Crystal & Symmetry & Case & Theory & Result & observed \\
\hline
cubic InCa & #221 & with the lattice vectors of CaLi & LDA & bulk modulus 27 GPa & - \\
orthorhombic CdMg2S2Te & #36 & (001) in-plane biaxial strain of +4.5% & r2SCAN & calculated smallest direct gap 2.474 eV & - \\
NiVO4 & Imma & +1.2% biaxial strain in the (001) plane & CHGNet 0.3.0 (machine-learned potential) & volume 11 Å³ per atom & - \\
orthorhombic aluminum tetraoxycarbide (Al4CO4) & #36 & +2.25% [010]/[100] shear strain & r2SCAN & onset of strong absorption (10 per μm) 5.652 eV; reflectance at 589 nm 8.339 %; refractive index at 589 nm 1.812; extinction coefficient at 589 nm 0.000; refractive index at 193 nm 2.276; extinction coefficient at 193 nm 0.395 & unstrained Al4CO4 (orthorhombic): refractive index = 2.01 (at 589 nm, greatest principal value) \\